Within r2SCAN+rVV10, Li₂CdI₄ (101) (space group I-42m, tetragonal) is found to have a surface energy of 0.2 J/m².

Cu₂ZrTe₃ (space group C2/m, monoclinic) was studied in rev-vdW-DF2, where its volume equals 25 Å³ per atom.